Computed values

We ran r²SCAN+rVV10 on the band of the bend of OH bonded to Si (mixed with the Si-O stretch of OH bonded to Si; motion of the slab's own bonds; 4 modes per cell) at the reacting site before the step O-H* + SiMe2(NMe2)2 → O-SiMe(NMe2)2* + CH4 on Q³ α-cristobalite SiO$_{2}$(101) surface (4.9 SiOH nm⁻²) (slab model with a cell area of 1.6 nm²) (remark: such values missed their lab check in r2SCAN+rVV10) and found that its position of the band's lowest-lying mode in the harmonic approximation is 949 cm-1, its harmonic wave number of the uppermost mode in the band is 983 cm-1, its band position in the harmonic approximation with the electric vector perpendicular to the surface is 950 cm-1 and its infrared absorption wavenumber (harmonic approx., in-plane field) is 962 cm-1. We ran r²SCAN+rVV10 on the band of the antisymmetric Si-H stretch of SiH3 bonded to Ge (2 modes per cell) at the reacting site after the step SiH3Cl(g) → SiH3* + Cl* (at the two atoms of one dimer (bare Ge and bare Ge)) on otherwise H-covered Si(001)-2×1 (2.4 nm² cell) (remark: the product may have lower forms) and found that its position of the band's lowest-lying mode in the harmonic approximation is 2216 cm-1, its harmonic wave number of the uppermost mode in the band is 2230 cm-1, its band position in the harmonic approximation with the electric vector perpendicular to the surface is 2230 cm-1 and its infrared absorption wavenumber (harmonic approx., in-plane field) is 2220 cm-1.